{"compound": "AgGaGeSe4", "space_group": "I-4", "method": "r²SCAN", "remark": "without LO-TO splitting", "maximum zone-center phonon frequency (no LO-TO splitting) [1/cm]": 274}
{"compound": "Pd4SiGe3", "space_group": "Pmm2", "method": "SevenNet-l3i5 (machine-learned potential)", "remark": "without LO-TO splitting", "maximum zone-center phonon frequency (no LO-TO splitting) [1/cm]": 314}
{"compound": "Sn2Se", "space_group": "Cmcm", "system": "at 2 GPa", "method": "LDA", "remark": "without LO-TO splitting", "maximum zone-center phonon frequency (no LO-TO splitting) [1/cm]": 220}
{"compound": "SbB3P2As2", "space_group": "P3m1", "system": "on the lattice of AlB3P2As2", "method": "GFN1-xTB (tight binding)", "remark": "without LO-TO splitting", "maximum zone-center phonon frequency (no LO-TO splitting) [1/cm]": 825}
{"compound": "Hg2Zn3Se4Te", "space_group": "R3m", "method": "PET-MAD-S 1.6 (machine-learned potential)", "remark": "without LO-TO splitting", "maximum zone-center phonon frequency (no LO-TO splitting) [1/cm]": 228}
{"compound": "KHfO3", "space_group": "C2/m", "method": "HSEsol+SOC", "remark": "without LO-TO splitting", "maximum zone-center phonon frequency (no LO-TO splitting) [1/cm]": 1058}
{"compound": "KHBr2", "space_group": "R-3m", "system": "on the lattice of KHCl2", "method": "r²SCAN", "remark": "without LO-TO splitting", "maximum zone-center phonon frequency (no LO-TO splitting) [1/cm]": 1085}
{"compound": "Ca3ZnO4", "space_group": "Pm", "method": "MACE-MPA-0 (machine-learned potential)", "remark": "without LO-TO splitting", "maximum zone-center phonon frequency (no LO-TO splitting) [1/cm]": 460}
{"compound": "MoAl2", "space_group": "Cmmm", "method": "HSE", "remark": "without LO-TO splitting", "maximum zone-center phonon frequency (no LO-TO splitting) [1/cm]": 424}
{"compound": "CuPt-ordered In2AsSb", "space_group": "R3m", "method": "GGA-PBEsol", "remark": "without LO-TO splitting", "maximum zone-center phonon frequency (no LO-TO splitting) [1/cm]": 203}
{"compound": "NiCuGa2", "space_group": "I-4m2", "method": "GGA-PBEsol", "remark": "without LO-TO splitting", "maximum zone-center phonon frequency (no LO-TO splitting) [1/cm]": 233}
{"compound": "AgHg2GaTe4", "space_group": "I-42m", "system": "+1.2% biaxial strain in the (001) plane", "method": "PET-OMAD-S+D3(BJ) (machine-learned potential)", "remark": "without LO-TO splitting", "maximum zone-center phonon frequency (no LO-TO splitting) [1/cm]": 204}
{"compound": "Na2HgBr3Cl", "space_group": "Cm", "method": "r²SCAN", "remark": "without LO-TO splitting", "maximum zone-center phonon frequency (no LO-TO splitting) [1/cm]": 260}
{"compound": "BaSnN2", "space_group": "P4/nmm", "method": "PET-MAD-S 1.6 (machine-learned potential)", "remark": "without LO-TO splitting", "maximum zone-center phonon frequency (no LO-TO splitting) [1/cm]": 644}
{"compound": "Sr2GeS4", "space_group": "P21/m", "method": "GGA-PBEsol", "remark": "without LO-TO splitting", "maximum zone-center phonon frequency (no LO-TO splitting) [1/cm]": 407}
{"compound": "Ni3In2Sn", "space_group": "P6/mmm", "method": "HSE", "remark": "without LO-TO splitting", "maximum zone-center phonon frequency (no LO-TO splitting) [1/cm]": 255}